Calculated properties

With Slack's formula on r²SCAN+rVV10's elastic constants, we obtain for triclinic Cs₂TlBiSe₃ (space group P1̄, No. 2) a κ_L (Slack, 300 K) of 0.1 W/mK.
With Slack's formula on r²SCAN+U's elastic constants, we obtain for rhombohedral PrBi₈Fe₇(BO₃)₁₆ (space group R3̄, No. 148) a κ_L (Slack, 300 K) of 1.4 W/mK.